Computed values

cubic InNb6Ta (Pm-3, #200), germanium-on-indium substitution, 1 in every 4 substituted by r2SCAN => unit-cell parameter a 5.271 Å, mean distance between the dopant and its 12 nearest neighbours 2.907 Å, relative change in volume per atom -1.036 %
monoclinic BiSb3Te3 (C2/m, #12), selenium-on-tellurium substitution (next to 3 Bi and 3 Sb), 1 in every 18 substituted by optB88-vdW (remark: doubtful: it includes the strain energy of another functional's geometry) => energy of substitution -0.25 eV